First-principles data

Compound & Symmetry & Method & Bulk modulus [GPa] \\
\hline
trirutile LiFe$_2$F$_6$ & P4$_2$nm, #102 & r2SCAN+U & 80 \\
scheelite-type TbCrO$_4$ & - & r2SCAN+U & 160 \\
OsSbS & P21/c & r2SCAN+rVV10 & 165 \\
ZnGeAsP & I2$_1$2$_1$2$_1$, #24 & DFT-r2SCAN & 77 \\
SrLa4H10 & R-3m & DFT-r2SCAN & 57 \\
CsYTe$_3$O$_8$ & R$\bar{3}$, #148 & r2SCAN+rVV10 & 45 \\
Be2Ge2As3P & C2 & DFT-r2SCAN & 80 \\
antiperovskite Ni$_3$CuN & - & DFT-r2SCAN & 219 \\
KAgF$_4$ (potassium silver fluoride) & I4/mcm, #140 & DFT-r2SCAN & 28 \\
CeFe₂Al₁₀ & No. 63 & DFT-r2SCAN & 96 \\
Ti$_3$Co$_2$Ga$_3$ intermetallic & P6$_3$/mcm, #193 & DFT-PBEsol & 152 \\
Lu$_3$Th intermetallic & P6$_3$/mmc, #194 & DFT-r2SCAN & 48 \\
Ti2Mn4Al3 & I4/mmm & DFT-r2SCAN & 82 \\
RbNbF$_6$ (rubidium niobium fluoride) & R$\bar{3}$, #148 & DFT-r2SCAN & 17 \\
Y$_2$AuS (yttrium gold sulfide) & Cmcm, #63 & DFT-r2SCAN & 93 \\
MnV2TeO7 & P-1 & r2SCAN+U & 67 \\
Li$_2$ZnSnTe$_4$ (lithium zinc tin telluride) & I$\bar{4}$, #82 & r2SCAN+rVV10 & 29 \\
V$_2$Rh$_5$Si (vanadium rhodium silicide) & Pbam, #55 & DFT-r2SCAN & 251 \\
ScCoSi$_3$ (scandium cobalt silicide) & Cmmm, #65 & DFT-r2SCAN & 139 \\
BaZnCoF$_7$ (barium zinc cobalt fluoride) & P2$_1$/c, #14 & r2SCAN+U & 66 \\
Ca$_3$Mo$_2$O$_7$ (calcium molybdenum oxide) & Cc, #9 & r2SCAN+U+rVV10 & 159 \\
YNi$_2$In intermetallic & Pmma, #51 & revTPSS & 105 \\
arcanite (K$_2$SO$_4$) & - & DFT-r2SCAN & 35 \\
SrV$_4$O$_8$ (strontium vanadium oxide) & P2$_1$/c, #14 & r2SCAN+U & 162 \\